Calculated properties

## BHOC(CF₃)(CHC(CF₃)(O))* → hfac* + BH* on Ru(0001), hfac: hexafluoroacetylacetonate
harmonic transition-state theory on optB88-vdW//rev-vdW-DF2 results
remark: the same calculation in rev-vdW-DF2 missed its lab check on barriers
log10 of the forward rate constant in s⁻¹ (200 °C): 1.1
log10 of the forward rate constant in s⁻¹ (300 °C): 3.1
log10 of the forward rate constant in s⁻¹ (400 °C): 4.5
log10 of the backward rate constant in s⁻¹ (300 °C, per site at unit coverages): 7.1

## elementary step SiH₃SiH₂* + * → SiH₃* + SiH₂* on Mo(321)
harmonic transition-state theory on RPBE//rev-vdW-DF2 results
remark: an adsorbate has partly split; the barrier may be far too high, as the path may not begin at the reactant's lowest pose
log10 of the forward rate constant in s⁻¹ (200 °C): 4.9
log10 of the forward rate constant in s⁻¹ (300 °C): 6.3
log10 of the forward rate constant in s⁻¹ (400 °C): 7.2

## the reaction SiCl* → Cl* + Si* on Rh(211) precovered with 23.4 Si per nm², 1.07 nm² cell
harmonic transition-state theory on RPBE//rev-vdW-DF2 results
remark: the surface itself rearranges; the layer rearranges into a lower form than its reference; an adsorbed state may be short-lived; the layer has a lower arrangement that the search missed; the barrier may be far too high, as the path may not begin at the reactant's lowest pose; counts from the reactant's rearranged layer; the top may be too high, as its layer is in a higher form than the reactant's; only an estimate, as no saddle converged; may be too fast, as any rise to the separated fragments isn't counted
log10 of the forward rate constant in s⁻¹ (200 °C): 3.4
log10 of the forward rate constant in s⁻¹ (300 °C): 5.0
log10 of the forward rate constant in s⁻¹ (400 °C): 6.2

## splitting of surface-bound C₂H₂ into 2 surface-bound CH fragments on iridium(111) with a pre-existing zinc coverage of 15.5 atoms per nm², slab area 1.03 × 10⁻¹⁴ cm² per cell
harmonic transition-state theory on RPBE//rev-vdW-DF2 results
remark: the saddle has no imaginary mode on a rigid slab
log10 of the forward rate constant in s⁻¹ (200 °C): -10.9
log10 of the forward rate constant in s⁻¹ (300 °C): -6.7
log10 of the forward rate constant in s⁻¹ (400 °C): -3.8
log10 of the backward rate constant in s⁻¹ (300 °C, per site at unit coverages): 9.3
log10 of the reaction probability per collision from the gas (300 °C): -23.2